Computed values

Formula & Symmetry & System & Theory & Remark & Result \\
\hline
Ba$_{2}$ScO$_{3}$F & P4/nmm, tetragonal & -1.6% strain applied along the [001] axis & HSEsol & - & calculated smallest direct gap 5.242 eV; energy relative to the unstrained cell 1.445 meV/atom; uniaxial stress, positive in tension -1.849 GPa \\
Li$_{3}$MoO$_{3}$F$_{3}$ & R3, rhombohedral & at 4.5 gigapascals & PBEsol+DMFT & - & calculated band gap 4.70 eV \\
Sr$_{2}$MgZnN (strontium magnesium zinc nitride) & P4/mmm, tetragonal & - & PBEsol & - & density 3.970 g/cm³; mean distance to the nearest neighbour 2.565 Å; lattice constant a 5.294 Å; lattice constant c 4.163 Å; mean distance from the Mg site to its 2 nearest neighbours 2.081 Å \\
SO2 & P212121 & - & TPSSh & - & calculated smallest direct gap 4.263 eV \\
LiBSe$_{2}$ & I$\bar{4}$2d, tetragonal & - & r2SCAN & - & electron effective mass 0.41 m_e \\
Mo$_{4}$STe$_{7}$ & P3m1, trigonal & - & BEEF-vdW & - & volume 25.8 Å³/atom \\
Na$_{2}$B$_{2}$ZrO$_{6}$ & R$\bar{3}$m, rhombohedral & - & LDA & doubtful: it includes the strain energy of another functional's geometry & formation energy -2.85 eV/atom \\
Ag8CuNi & Cmmm & +3% biaxial strain in the (001) plane & LDA & - & calculated band gap 0.00 eV \\